Computed values

crystal & symmetry & case & theory & remark & result \\
\hline
amorphous In-Ga-Zn oxide (In:Ga:Zn = 3:2:1) & - & O atom (of a hydroxyl; neighbours Zn at 2.03 Å (which has 3 O), In at 2.23 Å (6 O); H at 0.985 Å; 0.98 Å from the defect) at interstitial H (charge +1; as a hydroxyl; nearest metals Zn at 2.4 Å, In at 2.6 Å, Zn at 2.8 Å, Ga at 3.2 Å and Ga at 3.4 Å) & LAK ΔSCF on r2SCAN geometries & a learned potential made the glass; without the cell's charged background, about 0.2 eV higher per unit of positive charge & core-level O 1s binding-energy shift (relative to its element's mean in the defect-free film) 1.05 eV \\
aqueous cleavage of the Si-O bond of Si(CH3)2-O in the ring Si(CH3)2O(SiH2O)2 (a cluster model of a low-k organosilicate) by HF with H3O⁺ & - & direct mechanism with no adduct intermediate, 3 additional explicit waters, preformed etchant complex at 1 mol/L & ωB97M-V/SMD//B3LYP-D4 & this method missed its lab check & Gibbs energy barrier at 25 °C (largest rise from the reactants or any minimum reached first) 83.9 kJ/mol; log10 of the Eyring rate per bond in s⁻¹ (25 °C, 1 mol/L of preassociated etchant) -1.9 \\
clean, 2×1-reconstructed (001) face of silicon & - & gain peak (mostly the Si-H stretch of SiH bonded to Ge and two Si) in the infrared difference spectrum (after less before, reacting groups only, field normal to the surface, 20 cm-1 line width) of the step SiHCl3(g) → SiCl3* + H* (at the two atoms of one dimer (bare Si and bare Ge)), cell area 2.4 nm² & r2SCAN+rVV10 & the product may have lower forms & harmonic wavenumber 2170 cm-1 \\
HfB$_2$ & #191 & vacancy-mediated migration of Si, substitutional on the Hf site, paired with a Hf vacancy, chemical potentials limited by the elemental phases or spontaneous vacancy formation, competing compounds neglected & r2SCAN & this method missed its lab check; may not be converged with the cell's size; diffusion in real samples may be far faster & activation energy of diffusion with equilibrium vacancies (Hf-rich) 8.25 eV; activation energy of diffusion with equilibrium vacancies (B-rich) 5.04 eV \\
non-crystalline In–Ga–Zn oxide with [In]:[Ga]:[Zn] = 1:4:1 & - & O atom (bonded to 1 In and 2 Ga; 2.71 Å from the defect) at an O vacancy holding one H (charge +1; as H on metal; the missing O was bonded to 1 In and 2 Ga; nearest metals Ga at 2.0 Å, In at 2.1 Å, Ga at 2.2 Å, Ga at 3.1 Å and In at 3.6 Å) & LAK on r2SCAN geometries & such values missed their lab check; a learned potential made the glass & quadrupole coupling C_Q of ¹⁷O 4.77 MHz \\
corundum-type Ga$_2$O$_3$ & - & As$_\text{O}$ center, charge state +5, off-site As (interstitial–vacancy-like), free-carrier scattering neglected, defect concentration 1×10²⁰ cm⁻³, directionally averaged & HSE06 (partly with r2SCAN force constants) + T-matrix and Boltzmann transport & the same calculation in r2SCAN missed its lab check on dopants that give free carriers; rough, as a distortion around the defect is nearly unstable & lattice thermal conductivity at 300 K (with only the defect's mass change) 14.3 W/(m K) \\
unsupported (110) slab of rutile TiO$_2$ (space group P42/mnm) containing 4 cation layers & - & 1 O per face swapped for 2 Cl each, both faces, 2×1 cell of area 38 Å² & r2SCAN+rVV10 & not checked against measurements & surface energy (mean of both faces, relative to the crystal and free HCl and H2O at 0 K) 0.46 J/m²; energy change from the bare film (per O replaced by 2 Cl, taking up HCl and giving off H2O, negative if favorable) -0.897 eV; magnitude of the difference between its faces' vacuum levels 0.00 eV; change in ionisation energy from the bare film (from the bulk band edge, mean of both faces) 0.65 eV \\
monoclinic ZrO$_2$ & - & Si$_\text{Zr}$-Cl$_\text{O}$ associate, C1-symmetric defect at the 3-fold O site, q = -1 & PBEsol at r2SCAN's lattice & - & mean distance from Si to 2 O neighbours (for the defect's Si) 1.713 Å \\
a free-standing (0001) film of 4 cation layers cut from hexagonal (P-3m1) La2O3 & - & indexed on a 3.9 × 3.9 × 6.1 Å cell, 2×2 cell, with 3 HCl taken up on each face per 53 Å² cell & r2SCAN+rVV10 & not checked against measurements; the film left that phase as it relaxed, and what it became depends on the search; the phase may yet survive in DFT; sensitive to the arrangement of H; the k-mesh can miss a band edge & ionisation energy (face with the higher vacuum level) 6.77 eV; ionisation energy (face with the lower vacuum level) 6.67 eV; electron affinity (face with the higher vacuum level) 2.91 eV; electron affinity (face with the lower vacuum level) 2.81 eV; theoretical band gap (counting any surface states) 3.86 eV \\
amorphous In-Zn oxide (In:Zn = 2:1) & - & O atom (bonded to 3 In and 1 Zn; to 4 In and 1 Zn without the defect; 4.00 Å from the defect) at an O vacancy holding two H (charge +2; as one H on metal and a hydroxyl; the missing O was bonded to 2 In and 2 Zn; nearest metals Zn at 2.2 Å, In at 2.2 Å, Zn at 2.3 Å, In at 2.6 Å and In at 2.9 Å) & r2SCAN & not checked against measurements; a learned potential made the glass; includes a lasting rearrangement of the glass; without the cell's charged background, about 0.2 eV higher per unit of positive charge; with the core hole its sign may differ & initial-state O 1s binding-energy shift (relative to its element's mean in the defect-free film) -0.01 eV; initial-state O 1s binding-energy shift (relative to the same atom without the defect) 0.09 eV \\
reaction ZrBr4* + Al* → ZrBr3* + AlBr* on Al-terminated D023-ZrAl3(110) & - & - & optB88-vdW//rev-vdW-DF2 & the same calculation in rev-vdW-DF2 missed its lab check; the saddle is only one stage's, and another may be higher; the barrier may be too low, as DFT didn't follow the whole path; DFT didn't follow the whole path & activation barrier from the separately adsorbed reactants 0.94 eV \\
rutile GeO$_2$ & - & Cu$_\text{Ge}$ center, charge 0, spin 3/2, about Cs symmetry, nucleus: O with 2 Ge at 1.85 Å and 1 Cu at 1.95 Å, 1.95 Å from the atom with the most spin, mean of 2 alike & PBEsol on HSE06 geometries & not a gapped ground state in this method & isotropic ¹⁷O hyperfine coupling a -27.9 MHz; axial ¹⁷O hyperfine coupling b (A∥ = a + 2b) -6.32 MHz; quadrupole coupling eQVzz/h of ¹⁷O 7.92 MHz; net spin on the atom (in its Voronoi cell) 0.144 electrons \\
zincite (ZnO) & - & Na$_\text{Zn}$-N$_\text{O}$ associate, trigonal C_3v center, charge q = -1 & HSE06 at r2SCAN's lattice & - & mean distance from N to 3 Zn neighbours (for the defect's N) 1.929 Å \\
bare Co(0001) & - & surface Co atom (bonded to 9 Co, and to O of the adsorbate; 0.1 Å above the adsorbate-free surface's top heavy atom) beside reacted WOCl4 (split into Cl3OW (on Co) and Cl (on Co)), coverage 1.19 per nm² & r2SCAN+rVV10 & other products may be lower & shortest bond length Co-Co 2.41 Å; longest bond length Co-Co 2.56 Å; bond length Co-O (to the adsorbate) 2.05 Å \\
diffusion of the pair of substitutional S and a vacancy on Al sites along the coincidence interface of Al3Sc(111) with O-terminated α-quartz SiO2(0001) & - & domain-matched at 3:4 surface unit cells, 30° twist, SiO$_2$ carrying strains of 1.7% and 1.7% & RPBE & the same calculation in r2SCAN missed its lab check; an idealized interface; a lower structure may exist & segregation energy from the same defect in bulk Al3Sc (negative if bound) -3.87 eV \\
elementary step Si$_2$H$_6$* → SiH$_3$SiH$_2$* + H* on Mo$_3$Si(110) (Si termination) with N(CH$_3$)$_2$ pre-adsorbed at 3.7 per nm² & - & surface cell area 1.35 nm² & optB88-vdW//rev-vdW-DF2 & the same calculation in rev-vdW-DF2 missed its lab check on clean surfaces' barriers; the saddle has no imaginary mode on a rigid slab; the layer rearranges into a higher form than its reference, and a lower one may exist; the search may have missed a lower arrangement of the layer & energy of the transition state relative to the gas-phase reactant -1.12 eV; energy of the transition state less that on the clean surface, both relative to the gas 0.13 eV \\
ordered Sc$_{0.125}$Al$_{0.875}$N & #8 & K$_\text{Sc}$ center, ordered alloy & r2SCAN with HSE06 band edges & a further charge may be stable & highest stable charge 0.00 e; lowest stable charge -2 e \\
CuCl (110) surface & - & reaction CuI* → Cu vacancy + CuI(g) at a top Cu atom (originally bonded to 3 Cl), 1.60 nm² surface cell & ωB97M-V//r2SCAN+rVV10 & not checked against measurements; the whole slab distorted, so it may not be the real surface & desorption energy of the etch product 2.85 eV \\
an O vacancy near the interface of SiO2 on Si0.5Ge0.5(001) strained to Si & - & 5.7 Å into the amorphous SiO2 from interface 1, total charge 0, reaction: Si-Si + HF → Si-F + H-Si & r2SCAN + harmonic transition-state theory & one path at one site in one model; the reactants have a lower arrangement; only H's modes are counted; no tunnelling; not checked against measurements & kinetic isotope effect on the forward rate, hydrogen over deuterium (at 125 °C) 4.0; kinetic isotope effect on the forward rate, hydrogen over deuterium (at 400 °C) 2.4 \\
HfO$_2$(-111) (monoclinic, hydroxylated, terminal OH 2.3/nm², bridging OH 2.3/nm²) & - & loss peak (mostly the O-H stretch of hydrogen-bonded OH bonded to two Hf) in the infrared difference spectrum (after less before, reacting groups only, field normal to the surface, 20 cm-1 line width) of the step O-H* + SiCl4 → O-SiCl3* + HCl, cell area 1.3 nm² & r2SCAN+rVV10 & not checked against measurements; the product may have lower forms & infrared intensity lost (per cell, as that of one line of the same height) 75 km/mol \\
rocksalt MgO & - & Sc$_\text{Mg}$-F$_\text{O}$ associate, defect charge +1, electron spin 1/2, point symmetry close to C_2v & HSE06 & - & net spin on all the F atoms 0.04 electrons; net spin on all the Mg atoms 0.06 electrons; net spin on all the O atoms 0.14 electrons; net spin on all the Sc atoms 0.76 electrons \\
hafnon (HfSiO$_4$) & - & N$_\text{O}$-N$_\text{O}$ associate, charge -1, spin 1/2, about C1 symmetry, nucleus: Hf with 2 N at 2.03 to 2.24 Å and 6 O at 2.15 to 2.36 Å, 2.24 Å from the atom with the most spin & DD-PBE0 on HSE06 geometries & this charge is never the stable one; the isotropic part lacks core polarization & isotropic ¹⁷⁷Hf hyperfine coupling a -20.5 MHz; axial ¹⁷⁷Hf hyperfine coupling b (A∥ = a + 2b) -0.60 MHz \\
Aurivillius-phase SrBi$_2$Ta$_2$O$_9$ & #36 & Pd$_\text{i}$ center & r2SCAN with HSE06 band edges & a lower state may be missing; a charge may not be stable; such peaks were too low in GaN & emission peak if radiative (hole capture at charge +1) 1.28 eV \\
non-crystalline In–Ga–Zn oxide with [In]:[Ga]:[Zn] = 2:3:1 & - & O atom (neighbours Ga at 1.81 Å (which has 5 O), Ga at 1.83 Å (5 O), In at 2.09 Å (6 O)), melt-quench model no. 6, without defects, 1 eV smearing, energy calibration from the experimental ZnO peak position & r2SCAN with half a core hole & not checked against measurements; a learned potential made the glass & peak cross-section of the O K-edge absorption (1st of 3 peaks) 0.76 Mb; peak cross-section of the O K-edge absorption (2nd of 3 peaks) 1.00 Mb; peak cross-section of the O K-edge absorption (3rd of 3 peaks) 0.90 Mb \\